[LDA] Co2Al (space group P-3m1), neutral Al vacancy, 36-atom cell: D(E) averaged from about 0.4 eV below to about 0.4 eV above EF = 1.149 states/eV per atom, spin polarisation of the electronic states near the Fermi level = -52.19 %, M_tot per cell = 21.2 Bohr magnetons, maximum spin magnetic moment on a single atom = 1.594 Bohr magnetons
[LDA (VWN)] MnFeNi6 (space group P4/mmm): D(E) averaged from about 0.4 eV below to about 0.4 eV above EF = 0.938 states/eV per atom, spin polarisation of the electronic states near the Fermi level = -13.17 %, maximum spin magnetic moment on a single atom = 3.011 Bohr magnetons
[PBEsol] Ta2NbWO8 (space group P-1): D(E) averaged from about 0.4 eV below to about 0.4 eV above EF = 0.425 states/eV per atom
[r²SCAN] YRe2GeC (space group Cmcm): D(E) averaged from about 0.4 eV below to about 0.4 eV above EF = 0.517 states/eV per atom
[r²SCAN] CaMn2PAs (space group P3m1) (remark: doubtful: it relaxed to a cell whose proportions differ from the given one's by over 8%): D(E) averaged from about 0.4 eV below to about 0.4 eV above EF = 0.312 states/eV per atom, spin polarisation of the electronic states near the Fermi level = -22.41 %, maximum spin magnetic moment on a single atom = 4.244 Bohr magnetons
[PBEsol] HfPtSi2 (space group Pmc2_1), neutral antisite silicon on the platinum sublattice (Si_Pt), periodic cell with 32 atoms (remark: doubtful: it relaxed to a cell whose proportions differ from the given one's by over 8%): D(E) averaged from about 0.4 eV below to about 0.4 eV above EF = 0.446 states/eV per atom
[LAK] SnSi4C3Ge2 (space group P3m1), neutral antisite germanium on the silicon sublattice (Ge_Si) (site 1 of 4), periodic cell with 30 atoms: D(E) averaged from about 0.4 eV below to about 0.4 eV above EF = 0.137 states/eV per atom
[PBE+D3(BJ)] AgSbI4 (space group P3m1), zinc-for-antimony substitution (Zn_Sb), on 1 of 4 sublattice sites (remark: doubtful: the average over energy may be far from the value at the Fermi level itself, and can even change the other way): D(E) averaged from about 0.4 eV below to about 0.4 eV above EF = 0.471 states/eV per atom
[LDA] Ta2NbC3 (space group Immm): D(E) averaged from about 0.4 eV below to about 0.4 eV above EF = 0.337 states/eV per atom
[SCAN] Li2AgP (space group P6_3/mmc): D(E) averaged from about 0.4 eV below to about 0.4 eV above EF = 0.053 states/eV per atom
[PBE] Ta2Sn4S10TeSe, 2D sheet: D(E) averaged from about 0.4 eV below to about 0.4 eV above EF = 0.217 states/eV per atom
[r²SCAN] AlB2-type zirconium diboride, neutral nitrogen interstitial (N_i), periodic cell with 24 atoms: D(E) averaged from about 0.4 eV below to about 0.4 eV above EF = 0.162 states/eV per atom
[PBE] δ′-niobium nitride: D(E) averaged from about 0.4 eV below to about 0.4 eV above EF = 0.211 states/eV per atom
[PBE] ordered Ta0.5Nb0.5N (space group P31m), neutral nitrogen vacancy (V_N) (next to 3 Nb and 2 Ta), periodic cell with 36 atoms: D(E) averaged from about 0.4 eV below to about 0.4 eV above EF = 0.212 states/eV per atom
[LAK] TiTaAl6 (space group P4/mmm), niobium-for-tantalum substitution (Nb_Ta), on 1 of 4 sublattice sites: D(E) averaged from about 0.4 eV below to about 0.4 eV above EF = 0.283 states/eV per atom
[PBEsol] pyrite palladium diselenide: D(E) averaged from about 0.4 eV below to about 0.4 eV above EF = 0.583 states/eV per atom
[vdW-DF-C09] In2AlP3 (space group P-3m1), gallium-for-aluminum substitution (Ga_Al), on 1 of 4 sublattice sites: D(E) averaged from about 0.4 eV below to about 0.4 eV above EF = 0.420 states/eV per atom
[PBE] BaSrCa2Nb4O12 (space group I4mm): D(E) averaged from about 0.4 eV below to about 0.4 eV above EF = 0.256 states/eV per atom
[PBEsol] ordered W0.5Mo0.5Si2 (space group Fddd): D(E) averaged from about 0.4 eV below to about 0.4 eV above EF = 0.125 states/eV per atom
[r²SCAN] NbNiSi (space group F-43m), Ta substituting for Nb, 1 in 8 (remark: doubtful): D(E) averaged from about 0.4 eV below to about 0.4 eV above EF = 0.761 states/eV per atom
[PBE] fluorite-type nickel disilicide, indium-for-silicon substitution (In_Si), on 1 of 16 sublattice sites: D(E) averaged from about 0.4 eV below to about 0.4 eV above EF = 0.289 states/eV per atom
[optB88-vdW] RuCuAl4 (space group P4/mmm), neutral ruthenium vacancy (V_Ru), periodic cell with 24 atoms: D(E) averaged from about 0.4 eV below to about 0.4 eV above EF = 0.421 states/eV per atom
[PBE] Pt2Si3 (space group P6_3/mmc), neutral hydrogen interstitial (H_i), periodic cell with 30 atoms: D(E) averaged from about 0.4 eV below to about 0.4 eV above EF = 0.260 states/eV per atom
[PBEsol] NiSiAs (space group F-43m): D(E) averaged from about 0.4 eV below to about 0.4 eV above EF = 0.538 states/eV per atom